wurtzite aluminum nitride [P6$_3$mc], Hf at the Al position adjacent to Mg at the Al position ($\mathrm{Hf_{Al}}$–$\mathrm{Mg_{Al}}$), charge -1, spin 1/2, about Cs symmetry | HSE06 | net spin on all the Al atoms: 0.37 electrons | net spin on all the Hf atoms: 0.32 electrons | net spin on all the Mg atoms: 0.00 electrons | net spin on all the N atoms: 0.32 electrons
α-alumina [R$\bar{3}$c], Ca at the Al position ($\mathrm{Ca_{Al}}$), charge 0, spin 1/2, about C1 symmetry | r2SCAN on HSE06 geometries | net spin on all the Al atoms: -0.01 electrons | net spin on all the Ca atoms: 0.01 electrons | net spin on all the O atoms: 1.00 electrons